Simulation summary

DFT (LDA) gives HfNb3S8 (C2/m) a cell volume per atom of 18.2 Å^3/atom.